Calculated properties

Within GGA-PBEsol, VSnS3Se (Ima2) (biaxially strained by +1% in the (001) plane) is found to have a maximum first-shell bond length around selenium of 2.903 Å and an out-of-plane strain normal to (001) of -0.451 %.